Simulation summary

* monoclinic Hf2TiVO8 [Cm]: r²SCAN shortest V–X distance (X in the first shell) 1.752 Å, d_max from V to its first coordination shell 2.166 Å
* monoclinic GaVTe4 [P2/m]: PBE+D3(BJ) shortest V–X distance (X in the first shell) 2.674 Å, d_max from V to its first coordination shell 2.720 Å
* monoclinic MoV3O8 [C2/m]: r²SCAN shortest V–X distance (X in the first shell) 1.930 Å, d_max from V to its first coordination shell 1.978 Å
* spinel V3O4, biaxially strained by -2.4% in the (001) plane: PBEsol (remark: doubtful: the cells may be in different spin or electronic states, so their differences needn't come from the stated change) shortest V–X distance (X in the first shell) 1.919 Å